When AuPSe4 (P-1) is calculated with HSE06+D3(BJ), the formation enthalpy is 0.0 eV/atom.
We ran HSE06 on Ga2AlBP4 (P-42m) and found that its calculated band-gap energy is 1.8 eV.
When wurtzite SiGe (P63mc) is calculated with PBEsol (remark: doubtful: two programs disagree under PBEsol), the directionally averaged lattice thermal conductivity κL at 300 K is 100.3 W m⁻¹ K⁻¹, the lattice thermal conductivity perpendicular to the c axis at 300 K is 104.4 W m⁻¹ K⁻¹, the c-axis phonon thermal conductivity κph at T = 300 K is 92.23 W m⁻¹ K⁻¹ and the mean phonon thermal conductivity κph at 300 K, excluding phonon-isotope scattering is 131.6 W m⁻¹ K⁻¹.
When W3Te4 (P63/m) (+3% uniaxial strain along [1-100]) is calculated with MS2, the atomic volume is 23 Å³/atom.
When ScGaN2 (R-3m) (+2.4% uniaxial strain along [11-20]) is calculated with optB86b-vdW, the atomic volume is 11 Å³/atom.
When HfW2S6 (P-31m) is calculated with rVV10, the atomic volume is 20 Å³/atom.
When Ti4CN3 (P2/m) is calculated with HSE12, the atomic volume is 9 Å³/atom.
We ran BEEF-vdW on Ga2AlPAs2 (I-4m2) and found that its harmonic average of the effective mass of holes over crystal directions is 0.159 m_e, its shear modulus (VRH average) is 42.26 GPa, its E_VRH is 104.6 GPa, its C11 is 132.2 GPa and its C12 is 20.90 GPa.
We ran PET-MAD-S 1.6 (machine-learned potential) on HfPtGe (P-62m) (remark: doubtful: the cell is unstable against strain in DFT) and found that its bulk elastic modulus is 164 GPa.
We ran r2SCAN on CdRh2Al (Fm-3m) (remark: without LO-TO splitting) and found that its maximum zone-center phonon frequency (no LO-TO splitting) is 251 cm-1.
We ran r2SCAN on Sc2V2O7 (C2/m) and found that its atomic volume is 13 Å³/atom.
We ran HSE06 on RbPBr6 (C2/m) and found that its unit-cell parameter a is 11.19 angstrom, its unit cell dimension b is 8.035 angstrom, its lattice parameter c is 8.461 angstrom, its density is 3.301 g/cm^3, its mean nearest-neighbor separation is 2.506 angstrom and its conventional unit cell angle β is 128.0 degrees.